Computed values

isolated system of one neutral bromine atom and one neutral lead atom, lowest electronic state found, relative to the separate atoms by scalar-relativistic PBE0 (remark: not checked against measurements; lacks spin-orbit coupling, which matters here) → interatomic potential at 1.1 Å 162.8 eV, interatomic potential at 1.2 Å 106.5 eV, interatomic potential at 1.3 Å 70.46 eV, interatomic potential at 1.4 Å 46.65 eV, interatomic potential at 1.5 Å 30.56 eV, interatomic potential at 1.6 Å 19.54 eV